First-principles data

Q: What does GGA-PBEsol give for a neutral In-on-Al antisite in ZnInAlO4 (space group R3m) (49-atom cell, from the pure elements) (remark: doubtful: it includes the strain energy of another functional's geometry)?
A: The defect formation energy is 3.62 eV.

Task: estimate the LDA result for SiGe3S4Se4 (space group #1).
Answer: E_form -0.37 eV per atom

Q: What does GGA-PBEsol give for Zr3WCo2Si3 (space group Amm2)?
A: The atomic volume is 15.2 A^3/atom.

Q: What does GGA-PBEsol give for the (0 1 0) surface plane of MoW (space group #67) (8.9 Å film)?
A: The D(E) averaged from about 0.2 eV below to about 0.2 eV above EF is 0.805 states/eV per atom.

Task: estimate the GGA-PBEsol result for a neutral O vacancy (VO) (site 2 of 2) in ZnMg2O3 (space group #71) (under +1.5% of biaxial strain in the (001) plane ({110} on the underlying cubic axes), 30-atom cell, from the pure elements).
Answer: defect formation energy 5.50 eV

Q: What does GGA-PBE give for the (1 0 0) surface plane of HfSiSe (space group #129) (7.1 Å film)?
A: The mean NN distance is 2.609 Å, the vertical distance between the film's topmost and bottommost nuclei is 5.672 Å and the min. internuclear distance is 2.451 Å.

Q: What does r²SCAN give for the (1 1 0) surface plane of Cu2Co (space group #139) (5.2 Å film)?
A: The magnetization M is 0.63 Bohr magnetons per atom.

Task: estimate the GGA-PBE result for the (1 1 0) surface plane of Ti2CN (space group #123) (6.4 Å film).
Answer: work function 3.46 eV